| formula | theory | remark | log10 doping limit (cm⁻³) |
|---|---|---|---|
| 4H-SiC sample with 10^18 boron impurity atoms per cubic centimeter, grown at an anion share of 1 and a temperature of 1600 °C | VASP (PBEsol with hybrid band edges) | in holes, at the solubility limit | 16.23 |
| zinc-doped germanium grown at 900 °C with a dopant concentration of 10^18 cm⁻³ | VASP (PBEsol with hybrid band edges) | in holes, at the solubility limit | 19.39 |
| beryllium-doped GaAs with a dopant concentration of 10^19.5 cm⁻³, grown at 550 °C and anion share 0.7 | Our DFT code (r2SCAN) | in holes, at the solubility limit | 20.22 |
| titanium-doped MoSe$_{2}$ with a dopant concentration of 10^20.52 cm⁻³, grown at 1100 °C and anion share 0.8 | VASP (PBEsol with hybrid band edges) | in holes, at the solubility limit | 17.52 |